PtPd6Au [P4/mmm, tetragonal]
functional: HSE
density of states within about 0.2 eV of the Fermi energy: 0.912 states/eV per atom

Sc2Y2GaAs5 [R-3m, rhombohedral]
functional: r2SCAN+SOC
remark: doubtful: it includes the strain energy of another functional's geometry
formation energy per atom: -1.29 eV atom⁻¹